Calculated properties

DFT-PBEsol gives the point defect Ir_{Ca}⁰ in orthorhombic IrCa2O4 [#65] (28-atom cell) a near-Fermi-level density of states (DOS, window half-width ≈ 0.4 eV) of 0.371 states/eV per atom.

DFT-PBEsol predicts that the point defect H_{i}⁰ in cubic AuNi4Ti [#216] (24-atom cell) has a near-Fermi-level density of states (DOS, window half-width ≈ 0.4 eV) of 0.722 states/eV per atom.

DFT-r2SCAN gives the point defect Pd_{Ir} in tetragonal Ir2MoMg [#123] (1 in 16) a near-Fermi-level density of states (DOS, window half-width ≈ 0.4 eV) of 0.516 states/eV per atom.

DFT-PBEsol predicts that tetragonal NiCo2Mn [#123] has a near-Fermi-level density of states (DOS, window half-width ≈ 0.4 eV) of 1.504 states/eV per atom, a spin polarization ratio near the Fermi energy of 30.97 % and a largest on-site spin moment of 2.115 μB.